When a La dopant on a Hf site complexed with a C dopant on an O site (La$_{\mathrm{Hf}}$–C$_{\mathrm{O}}$) in baddeleyite-type hafnia (charge 0, spin 1/2, on the O site with 4 Hf at a mean 2.20 Å, about C1 symmetry, nucleus: O with 1 C at 1.40 Å and 3 Hf at 2.21 to 2.38 Å, 1.4 Å from the atom with the most spin) is calculated with HSE, the ¹⁷O Fermi contact term is -22.8 MHz, the axial component of the ¹⁷O hyperfine tensor, (A∥ − A$_{iso}$)/2 is -32.6 MHz, the ¹⁷O nuclear quadrupole coupling e²Qq/h is -7.17 MHz, the η is 0.10, the N↑ − N↓ in the atom's Voronoi cell is 0.183 electrons and the integrated s spin density inside the atomic PAW sphere is 0.004 electrons.

We ran DD-PBE0 on HSE06 geometries on a Zn dopant on an Al site complexed with a Mg dopant on an Al site (Zn$_{\mathrm{Al}}$–Mg$_{\mathrm{Al}}$) in corundum (aluminum oxide) (charge +1, spin 3/2, about C1 symmetry, nucleus: O with 3 Al at 1.88 to 1.99 Å and 1 Zn at 2.07 Å, 4.72 Å from the atom with the most spin) and found that its ¹⁷O Fermi contact term is -12.1 MHz, its axial component of the ¹⁷O hyperfine tensor, (A∥ − A$_{iso}$)/2 is -14.8 MHz, its ¹⁷O nuclear quadrupole coupling e²Qq/h is -4.87 MHz and its N↑ − N↓ in the atom's Voronoi cell is 0.262 electrons.

We ran HSE on a Ru dopant on a Zr site (Ru$_{\mathrm{Zr}}$) in monoclinic zirconium dioxide (charge +2, spin 1, about C1 symmetry, nucleus: O with 1 Ru at 2.11 Å, 3 Zr at 2.22 to 2.32 Å and 2 O at 2.38 to 2.40 Å, 2.11 Å from the atom with the most spin) (remark: the ground state is unsure) and found that its ¹⁷O Fermi contact term is 2.55 MHz, its axial component of the ¹⁷O hyperfine tensor, (A∥ − A$_{iso}$)/2 is 5.40 MHz, its ¹⁷O nuclear quadrupole coupling e²Qq/h is -7.17 MHz, its η is 0.10, its N↑ − N↓ in the atom's Voronoi cell is -0.041 electrons and its integrated s spin density inside the atomic PAW sphere is -0.001 electrons.